With LAK, we obtain for TaAl in Pm$\bar{3}$m (remark: doubtful: it includes the strain energy of another functional's geometry) an energy relative to the C2/m phase of 219.7 meV per atom. With PBE+D3(BJ), we obtain for Se in P3121 an energy relative to the C2/m phase of -98.41 meV per atom. With LDA (VWN), we obtain for LiCuO2 in R-3m (remark: not the ground state; doubtful: it includes the strain energy of another functional's geometry) an energy relative to the C2/m phase of 105.7 meV per atom. Calculations on Ta$_2$S$_5$ in P2/m with RPBE (remark: doubtful: it includes the strain energy of another functional's geometry) yield an energy relative to the C2/m phase of 97.83 meV per atom.